Q: What does PBE give for a sheet of SnCuO2?
A: The density of states within about 0.2 eV of the Fermi level is 0.264 states/eV per atom.

Task: estimate the SevenNet-l3i5 (machine-learned potential) result for SiGe9 (Imm2).
Answer: volume 23 Å³ per atom

Task: estimate the PBEsol result for cubic BaZrO$_{3}$ (Pm-3m) (started as Pm-3m).
Answer: density 6.285 g/cm³, mean distance to the nearest neighbour 2.264 Å, lattice constant a 4.181 Å and shortest distance from Zr to another atom 2.090 Å
Measurements on it find a density of 6.26 g/cm³ (cubic, theoretical (X-ray) density) and a = 4.182 Å (cubic perovskite).

Q: What does PBEsol give for orthorhombic FeB (Pnma) (+2.4% uniaxial strain along [010])?
A: The longest distance from B to its first shell of neighbours is 1.821 Å and the mean transverse strain is -1.025 %.

Q: What does PBEsol give for orthorhombic FeCo$_{2}$Pd (Pmm2)?
A: The density of states within about 0.2 eV of the Fermi level is 0.940 states/eV per atom, the mean Fermi velocity is 2.597 10⁵ m/s, the spin polarisation near the Fermi level is -69.19 % and the largest spin moment on one atom is 2.652 μB.

Task: estimate the LAK result for wurtzite SiGe (+1.2% biaxial strain in the (11-20) plane).
Answer: volume 22 Å³ per atom

Q: What does r²SCAN give for zinc-blende BP (F-43m)?
A: The mean electron mass is 0.30 electron masses.
When it is measured, the electron mass is 0.67 m_e (zincblende, 300 K).

Q: What does PBE give for orthorhombic PNbO$_{4}$ (Cmmm) (remark: doubtful)?
A: The density of states within about 0.2 eV of the Fermi level is 0.060 states/eV per atom.